First-principles data

Ag3SbS4 (space group Pmn21), Cl_i by the study of a defect in HSE06 (with r²SCAN's lattice and size correction) → defect's donor level by HSE06, below the conduction-band bottom 0.88 eV, defect's acceptor level by HSE06, above the valence-band top 0.95 eV, defect's deepest level by HSE06, from the nearer band edge 0.48 eV
MgMoN2 (space group P63/mmc), interstitial W by the study of a defect in HSE06 (with r²SCAN's lattice and size correction) → defect's donor level by HSE06, below the conduction-band bottom 0.72 eV, defect's deepest level by HSE06, from the nearer band edge 0.41 eV
ZnAlSbTe (space group R3m), Br on Te's site by the study of a defect in HSE06 (with r²SCAN+rVV10's lattice and size correction) → defect's donor level by HSE06, below the conduction-band bottom 0.32 eV, defect's acceptor level by HSE06, above the valence-band top 1.73 eV, defect's deepest level by HSE06, from the nearer band edge 0.32 eV
bismuth tin sulfide (Bi2SnS4) (space group R-3m), W_Bi by the study of a defect in HSE06 (with r²SCAN+rVV10's lattice and size correction) → defect's donor level by HSE06, below the conduction-band bottom 0.14 eV, defect's deepest level by HSE06, from the nearer band edge 0.30 eV
SnGe4O9 (space group C2), As_Sn by the study of a defect in HSE06 (with r²SCAN's lattice and size correction) → defect's donor level by HSE06, below the conduction-band bottom 1.85 eV, defect's acceptor level by HSE06, above the valence-band top 2.90 eV, defect's deepest level by HSE06, from the nearer band edge 1.85 eV
zinc beryllium selenide (ZnBe2Se3) (space group Cc), Sb_Se by the study of a defect in HSE06 (on r²SCAN's structures) → defect's donor level by HSE06, below the conduction-band bottom 2.82 eV, defect's acceptor level by HSE06, above the valence-band top 1.19 eV, defect's deepest level by HSE06, from the nearer band edge 1.19 eV
barium tetragermanate (BaGe4O9) (space group P321), Ga_Ge by the study of a defect in HSE06 (with r²SCAN's lattice and size correction) → defect's donor level by HSE06, below the conduction-band bottom 3.76 eV, defect's acceptor level by HSE06, above the valence-band top 1.48 eV, defect's deepest level by HSE06, from the nearer band edge 1.48 eV
barium tin oxide (Ba4Sn3O10) (space group Cmce), vanadium on the Sn site by the study of a defect in HSE06 (with r²SCAN's lattice and size correction) → defect's donor level by HSE06, below the conduction-band bottom 2.30 eV, defect's acceptor level by HSE06, above the valence-band top 3.62 eV, defect's deepest level by HSE06, from the nearer band edge 2.30 eV
Cu2Ga2Te3S (space group C2), interstitial Mg by the study of a defect in HSE06 (with r²SCAN+rVV10's lattice and size correction) → defect's donor level by HSE06, below the conduction-band bottom 0.82 eV, defect's deepest level by HSE06, from the nearer band edge 0.74 eV
Hg3CdSe4 (space group Pmn21), interstitial Hg by a hydrogen-like model (on r²SCAN+rVV10's band mass) (remark: a hydrogen-like estimate) → defect's donor level by HSE06, below the conduction-band bottom 0.00 eV, defect's deepest level by HSE06, from the nearer band edge 0.01 eV
Ti3ZrCa4Ge4O20 (space group P-1), vanadium on the Ti site by the study of a defect in HSE06 (with r²SCAN's lattice and size correction) → defect's donor level by HSE06, below the conduction-band bottom 2.86 eV, defect's acceptor level by HSE06, above the valence-band top 3.37 eV, defect's deepest level by HSE06, from the nearer band edge 1.82 eV
magnesium beryllium telluride (MgBeTe2) (space group I-42d), Nb_Mg by the study of a defect in HSE06 (with r²SCAN+rVV10's lattice and size correction) → defect's donor level by HSE06, below the conduction-band bottom 1.37 eV, defect's acceptor level by HSE06, above the valence-band top 2.48 eV, defect's deepest level by HSE06, from the nearer band edge 1.37 eV
PtSiSb (space group Pbca), H_i by a hydrogen-like model (on r²SCAN+rVV10's band mass) (remark: a hydrogen-like estimate) → defect's donor level by HSE06, below the conduction-band bottom 0.01 eV, defect's deepest level by HSE06, from the nearer band edge 0.01 eV
luzonite-type Ga0.75Al0.25As, Ge_Ga by a hydrogen-like model (on r²SCAN's band mass) (remark: a hydrogen-like estimate) → defect's donor level by HSE06, below the conduction-band bottom 0.01 eV, defect's deepest level by HSE06, from the nearer band edge 0.01 eV
scheelite-type strontium tungstate, Ti_Sr by the study of a defect in HSE06 (with r²SCAN's lattice and size correction) → defect's donor level by HSE06, below the conduction-band bottom 2.19 eV, defect's acceptor level by HSE06, above the valence-band top 5.57 eV, defect's deepest level by HSE06, from the nearer band edge 2.35 eV
yttrium scandium nitride (YScN2) (space group R-3m), W_Sc by a hydrogen-like model (on r²SCAN's band mass) (remark: a hydrogen-like estimate) → defect's donor level by HSE06, below the conduction-band bottom 0.00 eV, defect's deepest level by HSE06, from the nearer band edge 0.01 eV